First-principles data

Formula; Space group; Case; Functional; Result; expt.
ordered Mg₀.₅Zn₀.₅O; R3m; -; r2SCAN; "cell parameter a 3.228 Å; cell length c 15.71 Å; crystal density 4.277 g/cc; mean NN distance 1.967 Å"; -
RuCoNi₂Si₈; P2/m; -1.2% biaxial strain in the (001) plane; PBE; "cell parameter a 6.671 Å; b 3.782 Å; cell length c 6.827 Å; crystal density 5.142 g/cc; mean NN distance 2.328 Å; shortest center-to-vertex distance in the Ni coordination polyhedron 2.338 Å"; -
SnPbSeTe; P4/mmm; +3% uniaxial strain along [001]; PBEsol; "cell parameter a 4.377 Å; cell length c 6.419 Å; crystal density 7.192 g/cc; mean NN distance 3.095 Å; shortest center-to-vertex distance in the Pb coordination polyhedron 3.095 Å; distance from Pb to its farthest first-shell neighbor 3.209 Å"; -
Na2Li2Se3S; P3m1; -; PBE; "cell parameter a 4.432 Å; cell length c 10.45 Å; crystal density 3.072 g/cc; mean NN distance 2.635 Å"; -
Ta₂W₂CN₃; P4/mmm; at 8 GPa; r2SCAN; "cell parameter a 4.368 Å; cell length c 4.331 Å; crystal density 15.75 g/cc; mean NN distance 2.166 Å; average of the 6 shortest interatomic distances from the W site 2.178 Å"; -
AlBN₂; P4̄m2; -; PBE; "cell parameter a 2.813 Å; cell length c 4.142 Å; crystal density 3.334 g/cc; mean NN distance 1.703 Å; shortest center-to-vertex distance in the N coordination polyhedron 1.654 Å; distance from N to its farthest first-shell neighbor 1.850 Å"; -
Zn3InGaO6; R3m; +1.2% biaxial strain in the (0001) plane; PBEsol; "cell parameter a 3.333 Å; cell length c 41.01 Å; crystal density 6.018 g/cc; mean NN distance 1.977 Å; shortest center-to-vertex distance in the In coordination polyhedron 2.197 Å; distance from In to its farthest first-shell neighbor 2.203 Å"; -
B2 BeNi; -; -; PBEsol; "cell parameter a 2.584 Å; crystal density 6.518 g/cc; mean NN distance 2.238 Å"; a = 2.625 Å (B2), density = 6.25 g/cm³ (B2)
BaTl2; P63/mmc; +1.5% biaxial strain in the (0001) plane; PBEsol; "cell parameter a 5.324 Å; cell length c 8.218 Å; crystal density 8.990 g/cc; mean NN distance 3.277 Å; shortest center-to-vertex distance in the Ba coordination polyhedron 3.504 Å; distance from Ba to its farthest first-shell neighbor 4.109 Å"; -
HfZrTiSe₆; -; 2D form; PBEsol; "cell parameter a 6.323 Å; mean NN distance 2.586 Å; geometric thickness (center to center of the outermost atoms) 3.127 Å; shortest center-to-vertex distance in the Se coordination polyhedron 2.567 Å; distance from Se to its farthest first-shell neighbor 2.662 Å"; -
HgAlO₂; R3̄m; -; PBEsol; "cell parameter a 2.883 Å; cell length c 19.30 Å; crystal density 9.311 g/cc; mean NN distance 2.142 Å"; -
Bi3Sb5; R3m; -1.5% biaxial strain in the (0001) plane; PBEsol; "cell parameter a 8.684 Å; cell length c 11.53 Å; crystal density 8.174 g/cc; mean NN distance 2.945 Å; shortest center-to-vertex distance in the Sb coordination polyhedron 2.912 Å; distance from Sb to its farthest first-shell neighbor 3.427 Å"; -